BEEF-vdW predicts that cubic Rb<sub>3</sub>TaTe<sub>4</sub> in I-43m has a c<sub>11</sub> of 22.38 GPa, a c<sub>12</sub> of 3.74 GPa and a c<sub>44</sub> of -2.57 GPa.

PET-OMat-S (machine-learned potential) gives tetragonal Ga<sub>7</sub>N<sub>2</sub>P<sub>5</sub> in I-4m2 a V/N of 17.9 Å³/atom.

HSE06 predicts that tetragonal BeCd<sub>3</sub>Te<sub>4</sub> in I-42m has a calculated minimum direct band gap of 1.999 eV.

HISS gives monoclinic PdPtB in Cm a density of electronic states g(E) within roughly 0.4 eV on either side of the Fermi level of 0.190 states/eV per atom.